DFT results

formula; symmetry; functional; result
V5Mo; Cmmm; r2SCAN; "avg. Bader charge (V) 0.20 e; avg. Bader charge (Mo) -0.98 e"
Ni₂TiZr; Amm2; r2SCAN; "avg. Bader charge (Zr) 1.44 e; avg. Bader charge (Ti) 1.34 e; avg. Bader charge (Ni) -1.39 e"
AgBa₆Se₂I₃; C2/m; r²SCAN+rVV10; "avg. Bader charge (Ag) -1.84 e; avg. Bader charge (Ba) 1.27 e; avg. Bader charge (Se) -1.53 e; avg. Bader charge (I) -0.92 e"
NaK₂SbCl₆; P2₁/c; r²SCAN+rVV10; "avg. Bader charge (K) 0.87 e; avg. Bader charge (Na) 0.88 e; avg. Bader charge (Sb) 1.71 e; avg. Bader charge (Cl) -0.72 e"
MoTiGe₄; Cmmm; r2SCAN; "avg. Bader charge (Ti) 1.29 e; avg. Bader charge (Mo) 0.36 e; avg. Bader charge (Ge) -0.41 e"
TlCl4; C2/m; r²SCAN+rVV10; "avg. Bader charge (Tl) 1.39 e; avg. Bader charge (Cl) -0.35 e"
ScHgTlCl₆; P3̄1c; r²SCAN+rVV10; "avg. Bader charge (Tl) 0.80 e; avg. Bader charge (Hg) 0.98 e; avg. Bader charge (Sc) 2.03 e; avg. Bader charge (Cl) -0.63 e"
O'3-sodium nickel oxide; C2/m; r²SCAN+U; "avg. Bader charge (Na) 0.86 e; avg. Bader charge (Ni) 1.43 e; avg. Bader charge (O) -1.14 e"
SrNiS2; P4/nmm; r2SCAN; "avg. Bader charge (Sr) 1.56 e; avg. Bader charge (Ni) 0.58 e; avg. Bader charge (S) -1.07 e"
Sn₄Zn₃PdBa₂; P4̄m2; r2SCAN; "avg. Bader charge (Ba) 1.25 e; avg. Bader charge (Pd) -0.75 e; avg. Bader charge (Zn) -0.13 e; avg. Bader charge (Sn) -0.34 e"
AgMgBa; Pnma; r2SCAN; "avg. Bader charge (Ba) 1.09 e; avg. Bader charge (Mg) 0.88 e; avg. Bader charge (Ag) -1.98 e"
Au₃Tm₃Sb₄; I4̄3d; r2SCAN; "avg. Bader charge (Tm) 1.74 e; avg. Bader charge (Au) -1.22 e; avg. Bader charge (Sb) -0.39 e"
Na5Cu3HAs4O16; P-1; r²SCAN+U; "avg. Bader charge (Na) 0.89 e; avg. Bader charge (Cu) 1.28 e; avg. Bader charge (H) 0.66 e; avg. Bader charge (As) 2.80 e; avg. Bader charge (O) -1.26 e"
calcium metaborate-I; -; r2SCAN; "avg. Bader charge (Ca) 1.66 e; avg. Bader charge (B) 2.42 e; avg. Bader charge (O) -1.63 e"
FeTeCl₇; P1; r²SCAN+U+rVV10; "avg. Bader charge (Fe) 1.61 e; avg. Bader charge (Te) 1.88 e; avg. Bader charge (Cl) -0.50 e"
LiSr2TcN4; P21/m; r2SCAN; "avg. Bader charge (Li) 0.88 e; avg. Bader charge (Sr) 1.52 e; avg. Bader charge (Tc) 1.90 e; avg. Bader charge (N) -1.46 e"